{"compound": "TaMo7", "space_group": "P4/mmm, no. 123", "system": "-2.4% uniaxial deformation along [110]", "method": "DFT (PBEsol)", "atomic volume [Å³ per atom]": 15}
{"compound": "Na3LiGa4C4", "space_group": "P-6m2, no. 187", "method": "MS2", "atomic volume [Å³ per atom]": 15}
{"compound": "GdLiS2", "space_group": "R-3m, no. 166", "method": "DFT (PBEsol)", "atomic volume [Å³ per atom]": 20}
{"compound": "Ag4Tl4S6TeSe", "space_group": "P1", "method": "DFT (r2SCAN)", "atomic volume [Å³ per atom]": 27}
{"compound": "Ca2AuO2Cl", "space_group": "R-3m, no. 166", "system": "-1% (0001) biaxial strain", "method": "MACE-MPA-0+D3(BJ) (machine-learned potential)", "atomic volume [Å³ per atom]": 19}
{"compound": "ZnCdSe4", "space_group": "P21/c, no. 14", "method": "CHGNet 0.3.0+D3(BJ) (machine-learned potential)", "atomic volume [Å³ per atom]": 22}
{"compound": "In5GaN5As", "space_group": "P3m1, no. 156", "method": "vdW-DF2", "atomic volume [Å³ per atom]": 18}
{"compound": "ZrTi2VC4", "space_group": "C2/m", "system": "-3.6% biaxial strain in the (001) plane", "method": "DFT (r2SCAN)", "atomic volume [Å³ per atom]": 10}